Within DFT (r2SCAN), tetragonal La2MgRh3Ga4 (P-4m2) is found to have a Mg quadrupolar coupling magnitude of 0.972 MHz and a highest pure quadrupole resonance frequency of magnesium of 0.292 MHz.